## Sc₃MgHf₂ (space group P4/mmm, #123)
r²SCAN results
wavelength (dip in reflectance): 420 nm
reflectance (dip in reflectance): 44 %

## Hf₉In₂Ga (space group P4/mmm, #123)
r²SCAN results
wavelength (dip in reflectance): 730 nm
reflectance (dip in reflectance): 60 %

## Sc₆Ni₅Ag (space group Cmmm, #65)
r²SCAN results
wavelength (dip in reflectance): 550 nm
reflectance (dip in reflectance): 34 %

## Ba₅Rh₂Ag (space group I4/mcm, #140)
r²SCAN results
wavelength (dip in reflectance): 530 nm
reflectance (dip in reflectance): 49 %

## CuAu4Al2 (space group R-3m)
r²SCAN results
wavelength (dip in reflectance): 510 nm
reflectance (dip in reflectance): 58 %

## Zr3Co2Ir (space group Cmmm)
r²SCAN results
wavelength (dip in reflectance): 580 nm
reflectance (dip in reflectance): 46 %

## Ba₂Sr (space group Immm, #71)
r²SCAN results
wavelength (dip in reflectance): 460 nm
reflectance (dip in reflectance): 46 %

## LaInSn6 (space group P4/mmm)
r²SCAN results
wavelength (dip in reflectance): 540 nm
reflectance (dip in reflectance): 72 %

## Ba₂Au₃Sn (space group Pmm2, #25)
r²SCAN results
wavelength (dip in reflectance): 550 nm
reflectance (dip in reflectance): 39 %

## La₆SnP₂Se₃ (space group C2/m, #12)
r²SCAN+rVV10 results
wavelength (dip in reflectance): 610 nm
reflectance (dip in reflectance): 22 %

## SrEuTl₂ (space group P4/mmm, #123)
r²SCAN results
wavelength (dip in reflectance): 580 nm
reflectance (dip in reflectance): 60 %

## SnMo₆Se₈ (space group R3̄, #148)
r²SCAN results
wavelength (dip in reflectance): 560 nm
reflectance (dip in reflectance): 41 %